Computed values

DFT (r2SCAN) run on titanium molybdenum selenide (TiMo₃Se₈) (Pmm2), Sb at the Se position (site 3 of 4), 1 in 16 (remark: doubtful: it includes the strain energy of another functional's geometry) finished: substitution energy = 2.07 eV
DFT (PBEsol) run on Ge₅Si₂C (Pm), As at the Ge position (site 3 of 5), 1 in 20 (remark: doubtful: a missing or small moment may come from starting with too little spin, or none) finished: substitution energy = 0.44 eV